First-principles data

Ba2CaCl6 (P-62m); PBE0-1/3+SOC (remark: without LO-TO splitting); ω_max(Γ): 234 cm⁻¹
TaV2C (P63/mmc); DFT (PBEsol) (remark: without LO-TO splitting); ω_max(Γ): 711 cm⁻¹
A15 Nb3Bi; r2SCAN meta-GGA (remark: without LO-TO splitting); ω_max(Γ): 211 cm⁻¹
ordered Hf0.5Zr1.5Cu (P4mm); PET-OMat-S (machine-learned potential) (remark: without LO-TO splitting); ω_max(Γ): 203 cm⁻¹
K2PtS2 (Immm), +2% biaxial strain in the (010) plane; DFT (PBEsol) (remark: without LO-TO splitting); ω_max(Γ): 347 cm⁻¹
FePdPt2 (P4/mmm); HSE06 hybrid DFT (remark: without LO-TO splitting); ω_max(Γ): 221 cm⁻¹
ordered Cd0.6Mg0.4S (I-4m2); DFT (PBEsol) (remark: without LO-TO splitting); ω_max(Γ): 379 cm⁻¹
MnRh2Ga (Fm-3m), ε_[001] = +0.75%, uniaxial; r2SCAN meta-GGA (remark: without LO-TO splitting); ω_max(Γ): 244 cm⁻¹